Calculated properties

- tetragonal barium titanate in P4mm, #99, substitutional Pd on the Ba site (Pd_Ba): DD-RSH-CAM (remark: the perfect host is probably unstable at 0 K) nearest-neighbour Pd–O distance, charge state -1 2.19 Å, Pd dopant offset from the lattice site at q = -1 0.53 Å, nearest-neighbour Pd–O distance, charge state -2 2.69 Å, Pd dopant offset from the lattice site at q = -2 0.42 Å